crystal; symmetry; functional; result
Ba3 O9 Sn2 V1; C2/m, no. 12; r2SCAN+U; "electron mass (along a) 2.7 m_e; electron mass (along b) 7.8 m_e"
Ti1 V5; C2/m, no. 12; r2SCAN meta-GGA; energy of formation 0.0 eV/atom
AgMn(SO4)2; C2/m; r2SCAN+U; "electrons per atom (filled shells, O 2p) 4.9; band centre from the valence band top (filled shells, O 2p) -4.21 eV"
YW2Si2C; P4/mmm; r2SCAN meta-GGA; "field gradient Vzz (Y) -7.23 ×10²¹ V/m²; field gradient's asymmetry (Y) 0.00; field gradient Vzz (W) 44.6 ×10²¹ V/m²; field gradient's asymmetry (W) 0.60; field gradient Vzz (Si) 0.21 ×10²¹ V/m²; field gradient's asymmetry (Si) 0.00"
Cd1 Cs6 F8; R-3, no. 148; HSE06 hybrid DFT; "calculated least direct gap 6.87 eV; calculated band gap with spin-orbit coupling 6.86 eV"
ScCoAs; P-62m; r2SCAN meta-GGA; "states at the Fermi level per eV per atom of its element (Sc 3d) 0.22; states at the Fermi level per eV per atom of its element (Co 3d) 0.18; states at the Fermi level per eV per atom of its element (As 4s) 0.003; states at the Fermi level per eV per atom of its element (As 4p) 0.044"
Ba2MgPd3Sn4; P-4m2; r2SCAN meta-GGA; "quadrupole coupling size (Mg) 1.35 MHz; highest NQR line (Mg) 0.404 MHz"
Ca2 Mg1 Zn2; C2/c, no. 15; r2SCAN meta-GGA; "permittivity at 633 nm (ε1) -15; permittivity at 633 nm (ε2) 7.5"
Fe1 Hf1 Ru1 Sc1; F-43m, no. 216; r2SCAN meta-GGA; "states at Fermi level with spin-orbit coupling 0.67 per eV per atom; cohesive energy with spin-orbit coupling 5.54 eV/atom"
CN3SO2F3; P21/c; r2SCAN+rVV10; "hole mass (at 3° from c) 8.6 m_e; hole mass (along b) 13 m_e; hole mass (at 3° from the normal to the bc plane) 25 m_e"
LiCaInN2; P21/c; r2SCAN shifted to the HSE06 gap; "refractive index at long wavelengths 2.42; electronic permittivity 5.84; refractive index at 589 nm 2.73; birefringence at long wavelengths 0.146; birefringence at 589 nm 0.217; onset of direct absorption at 1 per μm 2.12 eV"
Al1 Mg1 Ru1; I4mm, no. 107; r2SCAN meta-GGA; volume 15 Å³/atom